We ran r2SCAN with HSE06 band edges on AuZr/HfO2 (remark: a learned potential made the glass; doubtful) and found that its p-type SBH is 4.25 eV.

We ran r2SCAN+rVV10 on monoclinic La2SnTe in C2/c and found that its magnetic moment per atom is 0.00 μB per atom.

We ran r2SCAN with HSE06 band edges on Mg/AlGaAs2(110) (remark: this method failed a lab check: a barrier's change between two contacts on one III–V crystal; this method failed a lab check: a barrier's change between two nitrides or other such compounds on Si or Ge) and found that its n-type SBH is 0.752 eV and its p-type SBH is 0.987 eV.

We ran HSE06+SOC on the InxAl1−xSb (x = 0.5)/In0.5Al0.5As0.25Sb0.75 heterojunction, pseudomorphic on In0.5Al0.5As0.25Sb0.75(001) and found that its conduction band offset ΔEc (positive if lower in the first layer) is -0.305 eV, its valence band offset ΔEv (positive if lower in the second layer) is 0.180 eV, its computed bandgap of the first layer is 1.05 eV and its computed bandgap of the second layer is 0.929 eV.